DFT results

crystal & symmetry & system & method & remark & result \\
\hline
amorphous Al₂O₃ with 7.2×10¹⁴ OH/cm² & - & reaction GaCl3 → GaCl2* + Cl*, 1.11 nm² cell & rev-vdW-DF2//r²SCAN+rVV10 & r2SCAN+rVV10 missed its lab check on barriers; a higher saddle may lie on the way; one patch of a glass that a learned potential made; other bonds change too; the slab has a lower form & transition-state energy (relative to the separated reactants) -1.47 eV \\
α-cristobalite SiO2(101) with 4.9 NH2 per nm² & - & surface Si atom (bonded to 4 O; 3.0 Å below the surface's top heavy atom; one of 4 alike) & r²SCAN ΔSCF on r²SCAN+rVV10 geometries & its lab check passed, but had no case like this; one of several forms of this termination; the surface is metastable, as it has a lower form & core-level Si 2p3/2 binding energy (from the vacuum level, calibrated to one measured line) 106.97 eV \\
InGaZnO4 (R3m) with Hf on 11.1% of the Zn sites (1.4×10²¹ cm⁻³) & - & crystal with Ga and Zn in separate layers, periodic array of neutral dopants, at the undoped r2SCAN lattice, no spin-orbit coupling & LAK on r²SCAN geometries & not checked against measurements & Fermi level above the conduction band edge (undoped host with as many electrons in jellium) 1.855 eV \\
single V atom on S-deficient freestanding monolayer 1T-ZrS₂, one S atom removed from the top surface & - & - & r²SCAN+rVV10 & this method missed its lab check & binding energy (at its deepest site, against the free atom, positive if bound) 3.97 eV; energy relative to the free atom (at the transition state for passing through) -1.56 eV; energy relative to bulk V (at its deepest site) 0.94 eV; energy relative to bulk V (at the transition state for passing through) 3.35 eV; energy relative to an adatom on the pristine sheet (at its deepest site) -0.21 eV; energy relative to an adatom on the pristine sheet (at the transition state for passing through) 2.20 eV \\
amorphous WO₃, OH coverage 4.1 nm⁻² (native WOx model) & - & acetylacetone (enol) adsorbed, 1.46 nm² cell, gas at 10 Pa & transition-state theory on r²SCAN+rVV10 & not checked against measurements; one patch of a glass that a learned potential made & log10 of the equilibrium fractional coverage by the intact molecule, ignoring reactions (250 °C) -4.9 \\
Al(NMe2)3 adsorbed on Si(100)-(2×1), with one Cl on each dimer atom & - & coverage 0.85 per nm², reacted: AlC6H18N3Cl (with Cl from the surface, on Si) & RPBE-D3//r²SCAN+rVV10 & not checked against measurements; counts from the monomer, though the vapour can be largely dimers; other products may be lower & reactive adsorption energy from the gas (negative if exothermic) -0.47 eV \\
cleavage of the TaClBr₂–Cl bond in gas-phase TaCl₂Br₂ & - & - & B2GP-PLYP-D3(BJ)//ωB97X-D3(BJ) & not checked against measurements; a ground state's spin is unsure & bond dissociation energy at 0 K 4.55 eV \\
orthorhombic CaIrSn₂ & Cmcm & r2SCAN structure, axes a < c < b & HSE06 & - & ballistic conductance per area (across the (001) plane) 0.365 ×10¹⁵ S/m²; ballistic conductance per area (across the (100) plane) 0.438 ×10¹⁵ S/m²; ballistic conductance per area (across the (010) plane) 0.276 ×10¹⁵ S/m²; ballistic conductance per area (across the (110) plane) 0.421 ×10¹⁵ S/m²; ballistic conductance per area (across the (101) plane) 0.425 ×10¹⁵ S/m²; ballistic conductance per area (across the (011) plane) 0.350 ×10¹⁵ S/m² \\